Simulation summary

- NH₂/NH-terminated β-Si₃N₄(0001) (6.0 NH₂ nm⁻², 6.0 NH nm⁻²), band of the antisymmetric Si-N stretch of NH bonded to two Si (the lower in wavenumber of 2 such; one mode per cell) at the reacting site after the step N-H* + Si(nPr)Cl3 → N-Si(nPr)Cl2* + HCl, 1.5 nm² cell: GGA-PBEsol (remark: not checked against measurements; the product may have lower forms; less sure, as it couples to atoms that were held; rough, from few k-points) infrared intensity (per cell, summed over both in-plane directions) 430 km/mol